DFT results

Ba2In2O5 (Ima2) by LDA (remark: doubtful: it includes the strain energy of another functional's geometry) → formation energy per atom -2.32 eV atom⁻¹
ordered Hf$_{0.5}$Ti$_{0.5}$Si (Pmn2$_{1}$, orthorhombic) by PW91 (remark: doubtful: it includes the strain energy of another functional's geometry) → formation energy per atom -0.76 eV atom⁻¹
tungsten molybdenum rhenium sulfide WMo2ReS8 (Pm), freestanding sheet, thickness 1 layer by PBE+D3(BJ) → formation energy per atom -0.74 eV atom⁻¹
WO$_{2}$Cl$_{2}$ (tungsten dichloride dioxide) (Pmc2$_{1}$, orthorhombic), two-dimensional (2D) nanosheet, layer number N = 1 by rev-vdW-DF2 → formation energy per atom -1.73 eV atom⁻¹
ScNbO$_{4}$ (scandium niobate) (Pc, monoclinic) by PBEsol → formation energy per atom -3.17 eV atom⁻¹
cadmium tin telluride (CdSnTe$_{3}$) (R3m, rhombohedral) by PBE+D3(BJ) (remark: doubtful: it includes the strain energy of another functional's geometry) → formation energy per atom -0.18 eV atom⁻¹
Ti-Mo-Co compound TiMoCo (Ima2, orthorhombic) by r2SCAN (remark: doubtful: it includes the strain energy of another functional's geometry) → formation energy per atom -0.08 eV atom⁻¹
lanthanum yttrium telluride (LaYTe$_{6}$) (Amm2, orthorhombic) by LDA (remark: doubtful: it includes the strain energy of another functional's geometry) → formation energy per atom -1.03 eV atom⁻¹